Computed values

compound & symmetry & method & remark & bulk modulus [GPa] \\
\hline
BaCa3Te4 & Cmmm & BLYP & - & 37 \\
CrPt4CoP & P4/mmm, tetragonal & GGA-PBEsol & doubtful & 235 \\
CaZrSO6 & P312, trigonal & PET-OMat-S (machine-learned potential) & - & 107 \\
Y2Ag2In3 & C2/m, monoclinic & PET-OMat-S (machine-learned potential) & - & 66 \\
Ga5PAs3Sb & Imm2, orthorhombic & GGA-PBEsol & - & 67 \\
Sc3Rh2Ag3 & P-62m & GGA-PBEsol & - & 111 \\
Cd2GeSiN4 & I-4, tetragonal & PET-OMAD-S (machine-learned potential) & - & 167 \\
Pd2Ge & P4/nmm & GGA-PBEsol & - & 172 \\